DFT results

Q: What does EAM (force field) give for Pt3Au in Cmmm?
A: The mean atomic volume is 15.5 Å3/atom.